| Crystal | Space group | Case | Theory | Result |
|---|---|---|---|---|
| ZrS2Br2 | C2/m | +1% biaxial strain in the (001) plane | rVV10 | energy relative to the unstrained cell 1.307 meV/atom; mean in-plane stress, positive in tension 0.777 GPa |
| trigonal GaGeO3 | No. 162 | uniaxial [11-20] strain of -1.2% | DFT (LDA) | energy relative to the unstrained cell 1.248 meV/atom; uniaxial stress, positive in tension -2.726 GPa |
| monoclinic YLaK2O4 | No. 10 | [010], [001] shear strain component = +1.12% | SevenNet-0 (machine-learned potential) | energy relative to the unstrained cell 0.184 meV/atom; shear stress 0.295 GPa |
| tetragonal BaSe2S | No. 113 | uniaxial [100] strain of -1% | DFT (PBEsol) | energy relative to the unstrained cell 0.271 meV/atom; uniaxial stress, positive in tension -0.318 GPa |
| scheelite-type HfSiO4 | No. 88 | (110)-plane biaxial strain: +1.2% | DFT (r2SCAN) | energy relative to the unstrained cell 3.939 meV/atom; mean in-plane stress, positive in tension 5.334 GPa |
| rhombohedral Cd3Mg2Se5 | No. 166 | [1-100], [11-20] shear strain component = +5.4% | DFT (PBEsol) | energy relative to the unstrained cell 7.303 meV/atom; shear stress 2.010 GPa |
| orthorhombic HfSiC2 | No. 26 | (001)-plane biaxial strain: -2.4% | DFT (PBEsol) | energy relative to the unstrained cell 15.51 meV/atom; mean in-plane stress, positive in tension -7.876 GPa |
| monoclinic CdLiNaO2 | No. 12 | (001)-plane biaxial strain: +0.75% | DFT (r2SCAN) | energy relative to the unstrained cell 0.594 meV/atom; mean in-plane stress, positive in tension 0.968 GPa |
| rhombohedral CaB2HfO6 | No. 167 | (0001)-plane biaxial strain: -3.6% | r2SCAN+SOC | energy relative to the unstrained cell 24.85 meV/atom; mean in-plane stress, positive in tension -9.943 GPa |
| w-BN | - | +2.4% strain along the [1-100] axis, no transverse cell relaxation | BLYP | energy relative to the unstrained cell 9.609 meV/atom; uniaxial stress, positive in tension 19.87 GPa |
| 2H-SnS2 | - | [1-100], [0001] shear strain component = +2.25% | r2SCAN+D3(BJ) | energy relative to the unstrained cell 0.325 meV/atom; shear stress 0.191 GPa |
| tetragonal Cd3Mg2Te5 | No. 119 | uniaxial [100] strain of +2.4% | DFT (PBEsol) | energy relative to the unstrained cell 2.200 meV/atom; uniaxial stress, positive in tension 0.866 GPa |